| formula | symmetry | system | method | remark | E_f [eV] |
|---|---|---|---|---|---|
| TlCsClI | P4mm, #99 | neutral cesium vacancy defect, 32-atom cell, chemical potentials of the pure elements | LDA | doubtful: it includes the strain energy of another functional's geometry | 4.3 |
| Sn2SSe3 | P3m1 | neutral Se-on-Sn antisite (next to 6 Se), 24-atom cell, from the pure elements | PBE+D3(BJ) | - | 1.5 |
| MgCdSe2 | R3m | neutral Se vacancy (next to 3 Cd and 1 Mg), 28-atom cell, from the pure elements | LDA | doubtful: it includes the strain energy of another functional's geometry | 3.0 |
| Al5GaSb6 | Pm, #6 | neutral antimony vacancy defect (site 5 of 6), 24-atom cell, chemical potentials of the pure elements | PBE+D3 | doubtful: it includes the strain energy of another functional's geometry | 3.3 |
| Si2CGe | P3m1 | neutral Si-on-C antisite, 36-atom cell, from the pure elements | r²SCAN+D3(BJ) | doubtful: it includes the strain energy of another functional's geometry | -0.5 |
| WSiC2 | P63mc | neutral Si vacancy, 32-atom cell, from the pure elements | PBEsol | - | 4.2 |
| Mo3WS6Se2 | P3m1, #156 | neutral molybdenum vacancy defect (site 3 of 3), 36-atom cell, chemical potentials of the pure elements | PBE+D3(BJ) | - | 5.7 |
| SnZrBa2O6 | Fm-3m, #225 | neutral zirconium-on-barium antisite defect, 40-atom cell, chemical potentials of the pure elements | SevenNet-0 (machine-learned potential) | - | 2.5 |
| 2H-molybdenum disulfide | - | neutral molybdenum vacancy defect, in the sulfur-rich limit, using a cell of 24 atoms | MACE-MPA-0 (machine-learned potential) | doubtful: it includes the strain energy of another functional's geometry | 3.0 |
| ordered InP0.8Sb0.2 | Cm, #8 | neutral indium self-interstitial, 30-atom cell, chemical potentials of the pure elements | PBE | - | 2.2 |
| 2H-WSe2 | P63/mmc | neutral Cu interstitial, 24-atom cell, Se-rich | PBEsol | doubtful: it includes the strain energy of another functional's geometry | 2.0 |
| Ga6PAs5 | P3m1, #156 | neutral arsenic vacancy defect (site 2 of 5), 36-atom cell, chemical potentials of the pure elements | PBE+D3(BJ) | doubtful: it includes the strain energy of another functional's geometry | 2.9 |
| ordered Ge0.4Si0.6 | R-3m, #166 | neutral hydrogen at an interstitial site, in the silicon-rich limit, using a cell of 30 atoms | LDA | doubtful: it includes the strain energy of another functional's geometry | 1.1 |
| ordered Ge1.5Si1.5N4 | Imm2, #44 | neutral germanium vacancy defect (4-fold site), 28-atom cell, chemical potentials of the pure elements | r2SCAN | doubtful: the cell, or its vacuum, may be too small for this result | 8.2 |
| GaHf2Sb3 | P-4m2, #115 | neutral antimony vacancy defect (9-fold site), 24-atom cell, chemical potentials of the pure elements | PBEsol | - | 3.1 |
| ordered Sn0.75Si0.25C | P-43m, #215 | neutral tin-on-silicon antisite defect, 32-atom cell, chemical potentials of the pure elements | RPBE+D3 | doubtful: it includes the strain energy of another functional's geometry | 2.3 |
| Mg7ZnO8 | C2/m | neutral O interstitial, 32-atom cell, from the pure elements | MACE-MPA-0 (machine-learned potential) | - | 2.2 |
| WTaTiN3 | P3m1, #156 | neutral tungsten-on-titanium antisite defect, 24-atom cell, chemical potentials of the pure elements | LDA | doubtful: it includes the strain energy of another functional's geometry | 2.3 |
| maldonite (BiAu2) | - | neutral bismuth-on-gold antisite defect, in the bismuth-rich limit, using a cell of 24 atoms | r2SCAN | doubtful | 1.5 |
| MgZn2O3 | I-4m2 | neutral Mg vacancy, under -2.4% of biaxial strain in the (001) plane, 30-atom cell, from the pure elements | MACE-MPA-0 (machine-learned potential) | - | 6.7 |
| TaNbVN3 | P3m1 | neutral Ta-on-V antisite, 24-atom cell, from the pure elements | SevenNet-l3i5 (machine-learned potential) | - | -1.5 |
| RuHfSr2O6 | I4/m, #87 | neutral oxygen vacancy defect (6-fold site), 30-atom cell, chemical potentials of the pure elements | PBEsol | doubtful | 5.0 |
| MoTi4N5 | C2/m, #12 | neutral nitrogen vacancy defect (next to 2 Mo and 4 Ti), 30-atom cell, chemical potentials of the pure elements | PBEsol | - | 1.9 |
| Ga2Nb3 | P4/mbm, #127 | neutral niobium vacancy defect (6-fold site), in the gallium-rich limit, using a cell of 30 atoms | PBEsol | - | 2.6 |